HSE06 predicts that a (10-10)-oriented ScV2B6 surface [P6/mmm] (13.6 Å slab) (remark: doubtful: it includes the strain energy of another functional's geometry) has a γ_surf of 4.2 J/m².
SevenNet-0+D3(BJ) (machine-learned potential) predicts that a neutral As vacancy (site 4 of 4) in Al7P3As4 [R3m] (42-atom cell, from the pure elements) has an energy of formation of 3.1 eV.
PBEsol predicts that the neutral Mo vacancy in MoRh7 [Fm-3m] (in the molybdenum-rich limit, using a cell of 32 atoms) has an energy of formation of 1.7 eV.
r²SCAN+D3(BJ) gives V3B3C [Cmcm] an E_f of -0.8 eV/atom.
PBEsol predicts that a substitutional Ta impurity at the Y site (20-fold site) in YCuAl2 [C2/m] (1/9 substitution) has an average DOS within approximately ±0.4 eV of the Fermi level of 0.516 states/eV per atom.
r2SCAN predicts that ordered Al0.5Ga1.5SSe2 [P1] has a theoretical density of 4.213 g/cm^3, a mean nearest-neighbor separation of 2.295 Å, a lattice parameter a of 6.623 Å, a lattice parameter b of 6.624 Å, a length of lattice vector c of 6.753 Å and an average distance between Ga and its 4 nearest neighbours of 2.391 Å.
HSE06 predicts that a (11-20)-oriented UCu2P2 surface [P-3m1] (5.8 Å slab) has an IP of 4.2 eV.
r²SCAN-L gives LaRh6Se8 [R-3] an average DOS within approximately ±0.4 eV of the Fermi level of 0.463 states/eV per atom.
PBEsol gives a (001)-oriented dibarium trisilicate surface [P21/c] (13.9 Å slab) a γ_surf of 1.1 J/m².
optB88-vdW gives a neutral Hf vacancy (site 2 of 2) in Hf2ZrN2 [R3m] (35-atom cell, from the pure elements) (remark: doubtful: it includes the strain energy of another functional's geometry) an energy of formation of 3.3 eV.
PBEsol gives La2ZnCrO6 [R-3] a largest local spin magnetic moment μ_spin of 1.685 μ_B.
PBEsol predicts that a substitutional Ge impurity at the O site in geikielite (magnesium metatitanate) (1/24 substitution) has a substitution energy E_sub of 9.8 eV.